{"compound": "alpha-alumina", "space_group": "R-3c, No. 167", "system": "defect pair of a N dopant on an O site and a C dopant on an Al site, charge -1, spin 1/2, about C1 symmetry, nucleus: Al with 5 O at 1.87 to 1.99 Å and 1 N at 2.01 Å, 2.87 Å from the atom with the most spin", "method": "DD-PBE0 on HSE06 geometries", "remark": "this charge is never the stable one; the isotropic part lacks core polarization", "²⁷Al Fermi contact coupling A_iso [MHz]": 37.7, "axial hyperfine coupling constant b of ²⁷Al with A∥ = a + 2b [MHz]": 2.99}
{"compound": "wurtzite AlN", "space_group": "P63mc", "system": "As on N's site, charge +3, spin 1/2, about C1 symmetry, nucleus: Al with 3 N at 1.83 to 1.87 Å and 1 As at 2.28 Å, 2.28 Å from the atom with the most spin", "method": "DD-PBE0 on HSE06 geometries", "remark": "the isotropic part lacks core polarization", "²⁷Al Fermi contact coupling A_iso [MHz]": -14.0, "axial hyperfine coupling constant b of ²⁷Al with A∥ = a + 2b [MHz]": 0.14}